Calculated properties

layered hexagonal (held flat) ZnS with Ca on 33.3% of the cation sites, stress-free, one quasi-random Zn32Ca16S48 cell | HSE06 on r2SCAN+rVV10 geometries (remark: not checked against measurements) | highest filled level relative to the wurtzite phase's (aligned at the anions): 0.26 eV | lowest empty level relative to the wurtzite phase's (aligned at the anions): -0.14 eV
α-quartz SiO2 in P3221, B on Si's site next to Ge on Si's site, net spin 2 μB at charge +1 and 1 μB at charge 0, in a metastable form at charge 0 | HISS (remark: one vibration describes it poorly; from an extrapolated curve; such values missed their lab check) | Huang Rhys factor (charge +1, from the geometry of charge 0): 17